DFT results

Formula, Symmetry, Case, Theory, Remark, Result
C8H20Cl4N2Pb, "P21/c, monoclinic", "O_{Cl}, Wyckoff position 4e at (0.23, 0.07, 0.15)", r²SCAN+rVV10 with HSE06 band edges, "further charges may be stable; By its imaginary polar vibration the perfect crystal would distort at 0 K, and these numbers are for the undistorted form", zero-phonon line for electron capture in charge state 0 2.89 eV; E_rel (e⁻ capture at q = 0) 1.73 eV; average phonon energy ⟨ħω⟩ for electron trapping at a defect of charge 0 80 meV; classical energy barrier to non-radiative electron capture by the defect in charge state 0 0.20 eV; vertical emission energy for radiative electron capture by the 0 state 1.16 eV; emission FWHM at 300 K for electron capture in charge state 0 0.92 eV
NaTa3O8, "Ibam, orthorhombic", V_{Na}, r²SCAN with HSE06 band edges, -, number of unpaired electrons in the +2 charge state 1; number of unpaired electrons in the +1 charge state 0.00; number of unpaired electrons in the -1 charge state 0.00